When CsCdP in P4/nmm is calculated with PET-OMat-S+D3(BJ) (machine-learned potential), the bulk modulus is 25 GPa.

When L12 TiAl$_{3}$ (+1% strain along [110], no Poisson relaxation) is calculated with MEAM (force field) (remark: without LO-TO splitting), the maximum zone-center phonon frequency (no LO-TO splitting) is 369 1/cm.

When K$_{3}$ClBr$_{2}$ in P-3m1 is calculated with DFT-r2SCAN, the unit-cell parameter a is 4.597 angstrom, the unit-cell edge length c is 11.27 angstrom, the crystallographic density D$_{x}$ is 2.516 g cm⁻³, the nearest-neighbor distance averaged over all atoms is 3.235 angstrom, the smallest first-neighbour distance of chlorine is 3.183 angstrom and the first-shell Cl bond distance (max.) is 3.183 angstrom.

We ran DFT-r2SCAN on InGaAl3As5 in Imm2 (on the lattice of InGaAl3P5) and found that its lowest optical phonon frequency at Γ (imaginary shown as negative) is 45.01 1/cm, its direction-averaged optical dielectric constant is 8.869 and its isotropically averaged refractive index n(λ → ∞) is 2.978.